Calculated properties

PET-OMat-S (machine-learned potential) gives rhombohedral Ni2Pt3Co3 (space group R3m) an enthalpy of formation of 0.0 eV per atom.
PBE+D3(BJ) predicts that triclinic Re3Se4Cl (space group P-1) has an enthalpy of formation of -0.4 eV per atom.